Calculated properties

r2SCAN+rVV10 predicts that a zero-bias MIM junction of FE Hf0.5Zr0.5O2(001) (Pca2_1) with W(110) on both sides (8 cation planes thick, ordered alloy, bcc W strained to fit the film, abrupt single-domain model, polarization counted from cubic fluorite, with 1/6 O added for each outermost cation at its top interface, polarized toward the top interface, at the interface that the polarization points toward) (remark: not checked against measurements) has an interfacial Hf–W contact density (Hf in the film, W in the electrode) of 15.1 per nm², a smallest interatomic separation between film-side Hf and electrode-side W of 2.85 angstrom and an average Hf(film)–W(electrode) contact distance of 3.33 angstrom.